We ran DFT-r2SCAN on SrFePdP in P4/nmm and found that its worst-axis resistivity scaling figure of merit ρ$_0$ × λ is 95.4 ×10⁻¹⁶ Ω m². We ran DFT-r2SCAN on YbCu2 in P63/mmc and found that its real part of the dielectric function at 633 nm is -9.9 and its absorptive part ε$_2$ of the complex permittivity for 633 nm light is 13. When EuHPO4 in P21/c is calculated with DFT-HSE06, the calculated band gap is 2.98 eV. When PdSnS in P2$_1$3 is calculated with r2SCAN + SOC, the valence-band spin-splitting energy is 68 meV and the conduction band spin-splitting energy is 12 meV. When Ra2La2MnW2O12 in R-3m is calculated with DFT-HSE06, the calculated direct band gap is 2.57 eV and the calculated band gap including spin-orbit coupling is 2.53 eV. When TbNi(SO4)(OH)3 in Pnma is calculated with r2SCAN+U, the elastic modulus c$_{44}$ is 37.0 GPa, the elastic modulus c$_{55}$ is 46.6 GPa and the elastic modulus c$_{66}$ is 48.6 GPa. When Ta$_2$VPt$_3$ in Pmma is calculated with DFT-r2SCAN, the per-atom electron population of the occupied Ta(5d) states is 4.0, the band center ε_5d − E$_F$ of occupied Ta states is -2.91 eV, the per-atom electron population of the occupied V(3d) states is 3.8, the band center ε_3d − E$_F$ of occupied V states is -1.81 eV, the per-atom electron population of the occupied Pt(5d) states is 8.8 and the band center ε_5d − E$_F$ of occupied Pt states is -4.33 eV. When Y4Mg3Ir2 in P2/m is calculated with DFT-r2SCAN, the calculated band gap is 0.00 eV.